amorphous InGaZnO_x (In/Ga/Zn molar ratio 3/1/1), In atom (bonded to 5 O at 2.01 to 2.21 Å), defect-free quenched configuration #6
functional: r2SCAN with semicore states
remark: such values missed their lab check, which had only other elements; a learned potential made the glass; the sign means little, as η is near 1
quadrupole coupling C_Q of ¹¹⁵In: 271 MHz

bare Rh(111), band of the wag of NH2 bonded to two Rh (2 modes per cell) at the reacting site after the step N2H4 → NH2* + NH2* (N2H4 dissociates at its N-N bond), 1.0 nm² cell
functional: rev-vdW-DF2
remark: such values missed their lab check in r2SCAN+rVV10; the product may have lower forms
harmonic wavenumber (intensity-weighted mean): 711 cm-1

(111) surface of iridium with 25% of its fcc hollows occupied by oxygen in a 2×2 superstructure, O atom (in C4CrO4; bonded to C; one of 3 alike) of reacted Cr(CO)6 (split into C4CrO4 (on Ir), CO2 (with O from the slab, with no bond to the surface) and CO (on Ir)), θ = 0.98 nm⁻²
functional: r2SCAN ΔSCF on r2SCAN+rVV10 geometries
remark: not checked against measurements; other products may be lower
core-level O 1s binding-energy shift (relative to O bonded to C in gaseous Cr(CO)6, after adding the adsorbate-free surface's work function): -2.15 eV
initial-state part of the O 1s shift (relative to O bonded to C in gaseous Cr(CO)6, after adding the adsorbate-free surface's work function): -0.01 eV
final-state (screening) part of the O 1s shift (relative to O bonded to C in gaseous Cr(CO)6, after adding the adsorbate-free surface's work function): -2.14 eV

regular Si atom (as a self-trapping site) near the interface of nitrided SiO2 on Si(001), site in the amorphous SiO2 film, 1.3 Å off interface 1, bonds to 2 nitrogen and 2 oxygen
functional: HSE06
remark: one site in one model
net spin moment (charge state 0): 0.00 μB

TiC (Fm-3m), interstitial O, most stable site, O takes a site of C and pushes that atom out, O next to 6 Ti and 1 C, host C displaced off the lattice sites, O taken from O2 gas
functional: r2SCAN+rVV10 on rescaled r2SCAN geometries
remark: not checked against measurements
solution energy (without zero-point energy): -1.22 eV
solution energy (with zero-point energy from r2SCAN): -1.19 eV

β-ZrF4(100) with one additional formula unit of ZrF4, reaction Zr* + 4 F* + 4 HI(g) → ZrI4(g) + 4 HF(g) at the added Zr atom (originally bonded to 6 F), cell area 1.54 nm²
functional: r2SCAN+rVV10
remark: this method missed its lab check on which materials etch
overall reaction energy per atom removed: 3.18 eV

gaseous LaH(OiPr)2, name: hydridodiisopropoxolanthanum
functional: binary-encounter-Bethe (BEB) theory on G0W0 levels//ωB97X-D3(BJ)
remark: not checked against measurements
total electron-impact ionization cross section at 10 eV: 0.675 Å²
total electron-impact ionization cross section at 12 eV: 2.09 Å²
total electron-impact ionization cross section at 15 eV: 5.17 Å²
total electron-impact ionization cross section at 20 eV: 11.3 Å²
total electron-impact ionization cross section at 30 eV: 19.9 Å²
total electron-impact ionization cross section at 50 eV: 27.0 Å²

TiSi2 (Cmcm), Au on Si's site, the lowest of the inequivalent sites
functional: r2SCAN
remark: not checked against measurements
solution energy (against bulk Au and bulk Si): 0.21 eV